DFT results

freestanding (101)-oriented rutile GeO2 (P42/mnm) film 6 cation layers thick, 2×1 cell, with 1 × (O replaced by 2 Cl) on each face per 46 Å² cell by one-shot HSE06 on r2SCAN+rVV10 orbitals and geometries (remark: not checked against measurements; the k-mesh can miss a band edge) => χ (from bulk CBM, face with higher E_vac) 5.55 eV, electron affinity from the bulk CBM at the surface with the lower vacuum level 5.50 eV
free-standing (111) slab of monoclinic (P21/c) Hf0.5Zr0.5O2 with 5 cation layers, Hf and Zr in alternate planes, with 4 HF taken up on each face per 49 Å² cell by r2SCAN+rVV10 (remark: not checked against measurements; sensitive to the arrangement of H; the k-mesh can miss a band edge) => depth of the conduction band minimum below the higher of the two surface vacuum levels 3.51 eV, electron affinity (EA) on the lower-vacuum-level side 3.47 eV
unsupported 8-cation-layer ZrO2 (100) slab cleaved from the tetragonal P42/nmc phase, indexed on a 3.6 × 3.6 × 5.2 Å cell, with 3 × (O added as a peroxide) on each face per 37 Å² cell by r2SCAN+rVV10 (remark: not checked against measurements; it may have no barrier to the lower form; only metastable; the k-mesh can miss a band edge) => χ (from bulk CBM, face with higher E_vac) 4.36 eV, electron affinity from the bulk CBM at the surface with the lower vacuum level 3.96 eV
unsupported 8-cation-layer HfO2 (112) slab cleaved from the tetragonal P42/nmc phase, indexed on a 3.6 × 3.6 × 5.2 Å cell, with 2 H2O taken up on each face per 36 Å² cell by one-shot HSE06 on r2SCAN+rVV10 orbitals and geometries (remark: not checked against measurements; it may have no barrier to the lower form; sensitive to the arrangement of H; only metastable; the k-mesh can miss a band edge) => depth of the bulk conduction band minimum below the mean vacuum level of the two faces 1.31 eV